A free-standing 0.71 nm thick (110) film of CuAl2 [I4/mcm] (7 atomic layers, both faces Al-terminated and cut 0.77 Å above the next Cu layer, 300 K, current along [1-1-1]) was studied in RPBE on rescaled r2SCAN geometries (remark: not checked against measurements), where its ballistic electrical conductance per unit transverse length equals 10.0 G₀/nm, its G_ballistic/A equals 1.08 ×10¹⁵ S/m², its ratio of ballistic conductance per cross-sectional area to that of the bulk equals 1.11 and its (σ/τ)/(σ/τ)_bulk at equal constant τ equals 0.977.

A free-standing 3.11 nm thick (111) film of Ir [Fm-3m, No. 225] (14 atomic layers, with 7.8 H atoms/nm² adsorbed in an ordered layer on the top face, 300 K, current along [10-1]) was studied in PBEsol on rescaled r2SCAN geometries (remark: not checked against measurements), where its ballistic Landauer conductance per unit width at μ − EF = -0.2 eV equals 58.5 G₀/nm, its ballistic Landauer conductance per unit width at μ − EF = -0.1 eV equals 58.3 G₀/nm, its ballistic Landauer conductance per unit width at μ − EF = +0.1 eV equals 60.2 G₀/nm and its ballistic Landauer conductance per unit width at μ − EF = +0.2 eV equals 58.6 G₀/nm.

Within PBEsol on rescaled r2SCAN geometries, a free-standing 1.17 nm thick (001) film of MoSi2 [I4/mmm] (9 atomic layers, both faces Si-terminated and cut 1.29 Å above the next Mo layer, with 9.7 Cl atoms/nm² adsorbed in an ordered layer on the top face, 300 K, current along [110]) (remark: not checked against measurements; the adsorbed atoms are so close that they probably repel and overlap) is found to have a ballistic Landauer conductance per unit width at μ − EF = -0.2 eV of 5.84 G₀/nm, a ballistic Landauer conductance per unit width at μ − EF = -0.1 eV of 5.55 G₀/nm, a ballistic Landauer conductance per unit width at μ − EF = +0.1 eV of 6.45 G₀/nm and a ballistic Landauer conductance per unit width at μ − EF = +0.2 eV of 6.47 G₀/nm.

A free-standing 1.7 nm thick (001) film of TiSi2 [Fddd, No. 70] (with a the shortest axis and c the longest, 8 atomic layers, with 5.1 F atoms/nm² adsorbed in an ordered layer on the top face, 300 K, current along [1-10]) was studied in r²SCAN (remark: not checked against measurements), where its ballistic Landauer conductance per unit width at μ − EF = -0.2 eV equals 10.7 G₀/nm, its ballistic Landauer conductance per unit width at μ − EF = -0.1 eV equals 9.73 G₀/nm, its ballistic Landauer conductance per unit width at μ − EF = +0.1 eV equals 9.34 G₀/nm and its ballistic Landauer conductance per unit width at μ − EF = +0.2 eV equals 9.76 G₀/nm.

Within r²SCAN, a free-standing 0.88 nm thick (0001) film of NbSi2 [P6222] (4 atomic layers, 300 K, current along [11-20]) (remark: not checked against measurements) is found to have a ballistic Landauer conductance per unit width at μ − EF = -0.2 eV of 6.09 G₀/nm, a ballistic Landauer conductance per unit width at μ − EF = -0.1 eV of 7.12 G₀/nm, a ballistic Landauer conductance per unit width at μ − EF = +0.1 eV of 6.80 G₀/nm and a ballistic Landauer conductance per unit width at μ − EF = +0.2 eV of 5.73 G₀/nm.

A free-standing 0.8 nm thick (0001) film of MoP [P-6m2, No. 187] (5 atomic layers, both faces P-terminated, 300 K, current along [11-20]) was studied in PBEsol + non-self-consistent spin-orbit coupling on rescaled r2SCAN geometries (remark: not checked against measurements), where its ballistic electrical conductance per unit transverse length equals 8.10 G₀/nm, its G_ballistic/A equals 0.795 ×10¹⁵ S/m², its ratio of ballistic conductance per cross-sectional area to that of the bulk equals 1.27 and its (σ/τ)/(σ/τ)_bulk at equal constant τ equals 0.520.

A free-standing 2.23 nm thick (110) film of AlNi [Pm-3m, No. 221] (11 atomic layers, 300 K, current along [001]) was studied in r²SCAN (remark: not checked against measurements), where its ballistic Landauer conductance per unit width at μ − EF = -0.2 eV equals 26.6 G₀/nm, its ballistic Landauer conductance per unit width at μ − EF = -0.1 eV equals 26.7 G₀/nm, its ballistic Landauer conductance per unit width at μ − EF = +0.1 eV equals 27.2 G₀/nm and its ballistic Landauer conductance per unit width at μ − EF = +0.2 eV equals 26.0 G₀/nm.

Within r²SCAN, a free-standing 0.68 nm thick (110) film of WSi2 [I4/mmm, No. 139] (3 atomic layers, with 5.6 O atoms/nm² adsorbed in an ordered layer on the top face, 300 K, current along [1-1-1]) (remark: not checked against measurements) is found to have a ballistic Landauer conductance per unit width at μ − EF = -0.2 eV of 7.24 G₀/nm, a ballistic Landauer conductance per unit width at μ − EF = -0.1 eV of 7.16 G₀/nm, a ballistic Landauer conductance per unit width at μ − EF = +0.1 eV of 4.39 G₀/nm and a ballistic Landauer conductance per unit width at μ − EF = +0.2 eV of 3.65 G₀/nm.